Computed values

TS2 structure for aqueous-phase In–N scission of In(OH)$_{2}$(H$_{2}$O)-NHIn(OH)$_{2}$(H$_{2}$O) (a molecular model of InN) by the HF$_{2}$⁻ anion, 3 further explicit waters, etchant at 1 mol/L, a path on which the metal first binds the new group; at this point: In-F forms; ωB97M-V/SMD//B3LYP-D4; In-N Wiberg bond order (bond to the leaving group) 0.47; intrinsic atomic orbital charge on the central In 1.56 e; intrinsic atomic orbital charge on the leaving N -1.01 e; In-F Wiberg bond order (forming bond) 0.09
first transition state for In–N bond cleavage in In(OH)$_{2}$(H$_{2}$O)-NH$_{2}$ (InN cluster model) by HF in water, 3 further explicit waters, etchant at 1 mol/L, a path on which the metal first binds the new group; at this point: In-F forms; ωB97M-V/SMD//B3LYP-D4; In-N Wiberg bond order (bond to the leaving group) 0.38; intrinsic atomic orbital charge on the central In 1.59 e; intrinsic atomic orbital charge on the leaving N -0.81 e; In-F Wiberg bond order (forming bond) 0.09
In(OH)$_{2}$(H$_{2}$O)-NH$_{2}$ in an aqueous medium, before any attack on the bond shown by the dash, its lowest tautomer has a proton moved; ωB97M-V/SMD//B3LYP-D4; In-N Wiberg bond order (bond to the leaving group) 0.36; intrinsic atomic orbital charge on the central In 1.64 e; intrinsic atomic orbital charge on the leaving N -0.82 e; HOMO energy -10.508 eV; LUMO energy (may be a diffuse state) 0.161 eV
intermediate in the aqueous cleavage of the In-N bond of [In(OH)3-NH2]⁻ (a cluster model of InN in an alkali) by HF, 3 further explicit waters, etchant at 1 mol/L, a path on which the metal first binds the new group; at this point: with the bond whole and a new group other than water on the metal; ωB97M-V/SMD//B3LYP-D4; In-N Wiberg bond order (bond to the leaving group) 0.31; intrinsic atomic orbital charge on the central In 1.57 e; intrinsic atomic orbital charge on the leaving N -0.81 e; In-F Wiberg bond order (new bond) 0.35